Simulation summary

Compound	Functional	Remark	Base-10 logarithm of the forward reaction rate constant in s⁻¹ at 200 °C	Base-10 logarithm of the forward reaction rate constant in s⁻¹ at 300 °C	Base-10 logarithm of the forward reaction rate constant in s⁻¹ at 400 °C	log10 of the reverse rate constant in s⁻¹ at 300 °C, per site at unit coverages
surface reaction CHCHCHC_ads → CHCHCH_ads + C_ads over Rh(100)	harmonic transition-state theory on optB88-vdW//rev-vdW-DF2	the same calculation in rev-vdW-DF2 missed its lab check on barriers	5.2	6.6	7.5	1.0